{"formula": "CH₃C(CH)NC(CH₃)O(ads) on Cu(111)", "xc": "r2SCAN+rVV10//rev-vdW-DF2", "remark": "the same calculation in rev-vdW-DF2 missed its lab check", "formation energy relative to CH₄(g), NH₃(g), H₂O(g) and H₂(g) [eV]": 5.88}
{"formula": "amorphous Si₃N₄ with surface densities of 4.3 NH₂ and 4.3 NH per nm²", "case": "TiCl4 adsorbed on a full inhibitor layer of acetic acid (bound by AcOH + NH2* → C2H3O2* + NH3; 4.3 per nm²), less one molecule per cell,, slab cell with a surface area of 1.16 nm²", "xc": "transition-state theory on ωB97M-V//r2SCAN+rVV10", "remark": "not checked against measurements; one patch of a glass that a learned potential made; the slab has a lower form; with estimated vibrations", "molecular desorption activation energy from the local Arrhenius slope at 250 °C [eV]": 1.55, "decadic logarithm of the molecular desorption rate constant in s⁻¹ at 150 °C": -1.1, "decadic logarithm of the molecular desorption rate constant in s⁻¹ at 250 °C": 2.4, "decadic logarithm of the molecular desorption rate constant in s⁻¹ at 350 °C": 4.8}